Task: estimate the RPBE result for N on Ge's site next to Sn on Ge's site in diamond-cubic Ge (space group Fd-3m) (at the measured lattice, charge -1, Cs symmetry) (remark: the structure may be metastable in r2SCAN).
Answer: ⟨d(N–Ge)⟩ (defect N, 2 neighbors, 64-site cell, 1 k-point) 1.927 angstrom